Q: What does PBEsol give for Ga8P4As3Sb (space group P3m1, trigonal)?
A: The reflectivity at 589 nm is 38.79 %, the refractive index at 589 nm is 4.263, the imaginary refractive index (589 nm) is 0.399, the refractive index at 193 nm is 1.091 and the imaginary refractive index (193 nm) is 2.610.

Task: estimate the r²SCAN result for Zr2Ta2NbFe (space group C2/m).
Answer: reflectivity at 589 nm 65.30 %, refractive index at 589 nm 3.751, imaginary refractive index (589 nm) 4.545, refractive index at 193 nm 1.409 and imaginary refractive index (193 nm) 2.513

Q: What does r²SCAN give for CaCu4SbAs (space group Cmmm, orthorhombic) (under 3 GPa)?
A: The reflectivity at 589 nm is 51.82 %, the refractive index at 589 nm is 3.646, the imaginary refractive index (589 nm) is 2.947, the refractive index at 193 nm is 1.581 and the imaginary refractive index (193 nm) is 1.954.

Q: What does PBEsol give for Au2HgSnS2Te2 (space group Fmm2, orthorhombic)?
A: The reflectivity at 589 nm is 34.00 %, the refractive index at 589 nm is 3.048, the imaginary refractive index (589 nm) is 1.445, the refractive index at 193 nm is 1.530 and the imaginary refractive index (193 nm) is 1.902.

Task: estimate the r²SCAN result for Ta4Mo3 (space group I4/mmm) (+1% uniaxial strain along [100]).
Answer: reflectivity at 589 nm 53.94 %, refractive index at 589 nm 3.417, imaginary refractive index (589 nm) 3.188, refractive index at 193 nm 1.181 and imaginary refractive index (193 nm) 3.309

Q: What does PBEsol give for Pt4Ag3Sn (space group I4/mmm, tetragonal) (ε_biax = -1.2% in the (110) plane)?
A: The reflectivity at 589 nm is 57.64 %, the refractive index at 589 nm is 2.664, the imaginary refractive index (589 nm) is 3.425, the refractive index at 193 nm is 1.614 and the imaginary refractive index (193 nm) is 1.676.

Q: What does r²SCAN give for Al4N2AsSb (space group P-4m2) (on the lattice of Ga4N2AsSb) (remark: doubtful)?
A: The reflectivity at 589 nm is 13.70 % and the refractive index at 589 nm is 1.987.

Task: estimate the TPSS result for TaRhAu (space group I4mm, tetragonal).
Answer: reflectivity at 589 nm 49.54 %, refractive index at 589 nm 5.084, imaginary refractive index (589 nm) 1.813, refractive index at 193 nm 1.571 and imaginary refractive index (193 nm) 2.323